Simulation summary

NaAlGe2Se2 (space group R3m) by r2SCAN+rVV10 -> density 4.00 g/cm³, energy above competing phases 289 meV/atom, cohesive energy 3.59 eV/atom, states at Fermi level 0.13 per eV per atom
AgHfSn2 (space group #5) by DFT-r2SCAN -> density 10.24 g/cm³, energy above competing phases 38 meV/atom, states at Fermi level 0.37 per eV per atom
Nb4Si (space group #148) by DFT-r2SCAN -> density 7.86 g/cm³, energy above competing phases 41 meV/atom, cohesive energy 6.43 eV/atom, states at Fermi level 0.83 per eV per atom [measured: Nb4Si (phase not stated): density = 8.01 g/cm³ (pycnometric)]
CuF6Pd2 (space group #61) by DFT-r2SCAN -> density 5.75 g/cm³, energy above competing phases 25 meV/atom, cohesive energy 3.46 eV/atom
alpha-quartz GeO2 (space group P3121), no spin by DFT-r2SCAN -> density 4.26 g/cm³, cohesive energy 4.95 eV/atom [measured: GeO2 (hexagonal quartz-like, P3121): density = 4.28 g/cm³; GeO2 (hexagonal, P3121): cohesive energy = 4.9094 eV per atom (0 K)]
TaOs3 (space group Pm-3m) by DFT-r2SCAN -> density 20.94 g/cm³, cohesive energy 8.23 eV/atom, states at Fermi level 0.966 per eV per atom
BiCd2GeNaSr (space group #11) by r2SCAN+rVV10 -> density 6.36 g/cm³, cohesive energy 2.50 eV/atom, states at Fermi level 0.011 per eV per atom
WS4 (space group Pc) by r2SCAN+rVV10 -> density 3.73 g/cm³, energy above competing phases 352 meV/atom, cohesive energy 4.34 eV/atom
PdS2O7 (space group I4/m) by vdW-DF-cx -> density 3.07 g/cm³, energy above competing phases 29 meV/atom
Ag3Pd11Si6 (space group #26), spin-paired calculation by DFT-r2SCAN -> density 9.42 g/cm³, cohesive energy 4.62 eV/atom, states at Fermi level 0.221 per eV per atom
NaBa3Sr6Gd3PtTe12 (space group P1) by DFT-r2SCAN -> density 5.46 g/cm³, energy above competing phases 96 meV/atom, cohesive energy 4.22 eV/atom
Ca3GeS (space group #63) by r2SCAN+rVV10 -> density 2.75 g/cm³, energy above competing phases 136 meV/atom, cohesive energy 4.05 eV/atom, states at Fermi level 0.14 per eV per atom
As2Ge3Se3 (space group #166), spin-paired calculation by r2SCAN+rVV10 -> density 5.45 g/cm³, cohesive energy 3.48 eV/atom, states at Fermi level 0.035 per eV per atom
scheelite lithium yttrium tetrafluoride by DFT-r2SCAN -> density 4.00 g/cm³, energy above competing phases -10 meV/atom, cohesive energy 5.59 eV/atom [measured: density = 3.99 g/cm³ (scheelite)]
Bi2F10K2Tl (space group #83) by DFT-r2SCAN -> density 6.02 g/cm³, energy above competing phases 33 meV/atom, cohesive energy 3.75 eV/atom
Cu2Ge2Te3 (space group #20) by r2SCAN+rVV10 -> density 5.99 g/cm³, energy above competing phases 42 meV/atom, cohesive energy 3.47 eV/atom, states at Fermi level 0.23 per eV per atom
Cu2O4Ru (space group #76) by DFT-r2SCAN -> density 6.45 g/cm³, energy above competing phases 94 meV/atom, cohesive energy 4.49 eV/atom
Li2AgAs (space group Cmcm) by r2SCAN+rVV10 -> density 4.68 g/cm³, cohesive energy 2.87 eV/atom
BaMnPd6 (space group #225) by DFT-r2SCAN -> density 9.97 g/cm³, energy above competing phases 215 meV/atom, cohesive energy 3.96 eV/atom, states at Fermi level 0.76 per eV per atom
Cs2Mg3Te4 (space group #72) by r2SCAN+rVV10 -> density 4.19 g/cm³, energy above competing phases -55 meV/atom, cohesive energy 3.12 eV/atom
SiY2 (space group #162) by DFT-r2SCAN -> density 4.38 g/cm³, energy above competing phases 64 meV/atom, cohesive energy 4.94 eV/atom, states at Fermi level 0.55 per eV per atom
Ca2H6Ru (space group #225) by DFT-r2SCAN -> density 3.35 g/cm³, energy above competing phases -265 meV/atom, cohesive energy 3.43 eV/atom [measured: density = 3.32 g/cm³ (fluorite-type metal lattice)]
CrMoN4Y (space group #7) by DFT-r2SCAN -> density 6.25 g/cm³, energy above competing phases 116 meV/atom, cohesive energy 5.55 eV/atom
AlCuSn2 (space group #64) by DFT-r2SCAN -> density 6.49 g/cm³, energy above competing phases 99 meV/atom, cohesive energy 3.52 eV/atom, states at Fermi level 0.38 per eV per atom
N5PrWZn3 (space group #198) by DFT-r2SCAN -> density 5.95 g/cm³
CrIn2Te6 (space group #1) by r2SCAN+rVV10 -> density 5.87 g/cm³, energy above competing phases 63 meV/atom, cohesive energy 2.98 eV/atom
MnN5Zr3 (space group #12) by DFT-r2SCAN -> density 5.71 g/cm³, energy above competing phases 94 meV/atom, cohesive energy 6.36 eV/atom, states at Fermi level 0.25 per eV per atom
GeLa2Te4 (space group #11) by r2SCAN+rVV10 -> density 6.17 g/cm³, energy above competing phases 116 meV/atom, cohesive energy 4.51 eV/atom, states at Fermi level 0.23 per eV per atom
monoclinic zirconium(IV) oxide by DFT-r2SCAN -> density 5.78 g/cm³, energy above competing phases -364 meV/atom, cohesive energy 7.53 eV/atom [measured: density = 5.73 g/cm³ (monoclinic, free from Hf), cohesive energy = 7.59 eV per atom (atomization enthalpy at 298 K, from measured heats, thermochemical cycle)]
orthorhombic lanthanum iron oxide by r2SCAN+U -> density 6.60 g/cm³, energy above competing phases -81 meV/atom [measured: density = 6.705 g/cm³ (orthorhombic perovskite, Pbnm, powder, XRD Rietveld refinement)]
CN3Ti4 (space group #166) by DFT-r2SCAN -> density 5.29 g/cm³, energy above competing phases 11 meV/atom, cohesive energy 6.81 eV/atom, states at Fermi level 0.35 per eV per atom
Mg2HgO3 (space group R-3m) by r2SCAN+rVV10 -> density 7.06 g/cm³, energy above competing phases 22 meV/atom, cohesive energy 4.30 eV/atom